{"formula": "Rh(Me-amd)(CO)2 adsorbed on Rh(111)", "case": "Me-amd: N,N'-dimethylacetamidinate", "xc": "rev-vdW-DF2", "shortest bond from adsorbate Rh to surface Rh [Å]": 2.61, "shortest bond from adsorbate N to surface Rh [Å]": 2.14, "shortest bond from adsorbate C to surface Rh [Å]": 1.95, "longest Rh-N bond length within the adsorbate [Å]": 2.08, "longest C-N bond length within the adsorbate [Å]": 1.47, "longest Rh-C bond length within the adsorbate [Å]": 2.54}